ScAl (space group Pm-3m), Cl migration by the interstitial mechanism
functional: r2SCAN+rVV10 on rescaled r2SCAN geometries
remark: not checked against measurements
migration barrier for 3D diffusion without ZPE correction: 1.45 eV
energy barrier to diffusion in 3D with zero-point vibrational energy from r2SCAN: 1.43 eV

gas-phase dissociation SnMe2F2⁻ → SnMe2F⁻ + F
functional: ωB97M-V//ωB97X-D3(BJ)
remark: not checked against measurements
dissociation energy D_0: 3.67 eV

CH3NH(ads) → CH3N(ads) + H(ads) on Si-terminated C54-phase TiSi2(111)
functional: r2SCAN+rVV10//rev-vdW-DF2
remark: the same calculation in rev-vdW-DF2 missed its lab check
barrier height from the adsorbed reactant to the transition state: 1.12 eV

the aqueous reaction H2O + H9N3O2Si3 (SMILES O[Si]1(O)N[SiH2]N[SiH2]N1) → Si(OH)3(NHSiH2NHSiH2NH2), undissociated molecules at 1 mol/L in pure water, no explicit solvent
functional: ωB97M-V/SMD//B3LYP-D4
remark: checked against only a few measurements
ΔG_rxn at 25 °C: -29.1 kJ/mol
reaction energy (electronic, no ZPE or thermal corrections): -65.5 kJ/mol

reduced-density amorphous InGaZnO4 (ρ = 5.24 g cm⁻³), In atom (neighbours O at 2.06, 2.11, 2.11, 2.17 and 2.36 Å; nearest metal Zn at 3.01 Å), quenched structure 3, no defects
functional: r2SCAN ΔSCF
remark: not checked against measurements; a learned potential made the glass
In 3d chemical shift in binding energy, referenced to the average of all In sites in the defect-free film: -0.19 eV

glassy ZrF4, reaction Zr(hfac)* + F* + Hhfac(g) → Zr(hfac)2* + HF(g) at a top Zr atom (originally bonded to 6 F), lateral cell area of 1.39 nm²
functional: RPBE//r2SCAN+rVV10
remark: not checked against measurements; crowded by its periodic images; one site of one small amorphous model
ligand-uptake reaction energy: 1.35 eV

diamond-cubic Ge (space group Fd-3m), Ni interstitial, neutral, defect concentration 1 × 10²⁰ cm⁻³
functional: r2SCAN + T-matrix and Boltzmann transport
remark: this method missed its lab check; rough, as an atom is too loosely held to be harmonic
relative decrease in lattice thermal conductivity κ_L at 300 K: 32 %
added lattice thermal resistivity Δ(1/κ_L) at 300 K: 7.7 m K/kW

diamond cubic Si (space group Fd-3m), substitutional Cr, N↑ − N↓ equivalent to 2 μB at q = 0 and 3 μB at q = -1
functional: DD-r2SCAN + one-dimensional multiphonon theory with HSE06 coupling
remark: may be a broken-symmetry spin state; from an extrapolated curve; such values missed their lab check badly, and real capture can be far faster
direct multiphonon electron capture cross-section at 300 K, charge state 0: 1.4e-15 cm²

interstitial O in a stack of monoclinic HfO2(010) between Mo(110) electrodes with 5.6 more O per nm², defect in the m-HfO2 layer, 10.1 Å away from the electrode's terminating plane at interface 1, at a density of 9.4 × 10¹³ cm⁻²
functional: LAK
remark: one site in one model; the defect moves or rebonds away from this site
stable charge state for E_F at the electrode Fermi level: -2 e
number of electrons transferred from the defect to the electrode (Bader): -0.83
Bader effective charge of the O atom (negative = electrons gained): -1.35 e

4H-SiC (space group P63mc), F on C's site next to a vacancy of Si, on the hexagonal site of Si and the quasi-cubic site of C, net spin 1 μB at charge -2 and 0 μB at charge -3, in a metastable form at charge -3
functional: DD-r2SCAN + one-dimensional multiphonon theory with HSE06 coupling
remark: such values missed their lab check badly, and real capture can be far faster
direct multiphonon electron capture cross-section at 300 K, charge state -2: 1.6e-20 cm²

β-Si3N4(0001) with 6.0 NH2 and 6.0 NH per nm², etch step (*N)2(*NH)Si(OH) + HF(g) → (*N)(*NH)SiF(OH) + *NH (HF breaking the Si-N back bond (to *N)), 1.50 nm² cell
functional: HSE06-D3(BJ)//r2SCAN+rVV10
remark: not checked against measurements
pre-reaction adsorption energy (negative = favorable): -0.67 eV
reaction energy ΔE_r (product relative to isolated reactants): 0.24 eV
reaction energy from separated reactants to product at the most favorable site found: 0.06 eV

amorphous gallium-zinc oxide (5:1 Ga:Zn), metal with a share of the trapped electrons at an O vacancy holding one H (charge -1; with two electrons trapped on metals)
functional: LAK ΔSCF on r2SCAN geometries
remark: not checked against measurements; a learned potential made the glass; without the cell's charged background, about 0.2 eV higher per unit of positive charge; most sites are probably less stable than at charge +1
Ga 2p binding energy minus its mean value in the defect-free film (averaged over 12 Ga sites): -0.65 eV
lowest Ga 2p binding energy shift among 12 Ga sites with respect to the Ga average in the defect-free film: -0.93 eV
highest gallium 2p binding-energy shift among the 12 sites occupied by gallium, with that element's mean in the defect-free film taken as zero: -0.34 eV
Ga 2p core-level shift (CLS) averaged over the 6 sites with 3 O as bonded neighbours and referenced to the mean Ga binding energy in the defect-free film: -0.67 eV
mean Ga 2p binding-energy shift of the 4 sites coordinated by 3 O and 1 H, referenced to the mean for Ga in the defect-free film: -0.55 eV